Calculated properties

According to r²SCAN, a neutral Cd self-interstitial in Cd3SSe2 (No. 119) (supercell size: 30 atoms, reference: pure elements) has a defect formation energy of 2.43 eV. According to GGA-PBEsol, a (110)-oriented FeCo2Pt surface (No. 47) (8.4 Å thin film) has a net moment of 1.64 μB per atom. At the GFN1-xTB (tight binding) level, a 2D form of ordered ZrSe0.5S1.5 (remark: doubtful) shows a hole mass (harmonic mean over directions) of 0.582 m_e. According to PBE+D3(BJ), a 2D form of BiSbSTe2 (No. 160) (2L) has a cleavage energy of 0.45 J/m².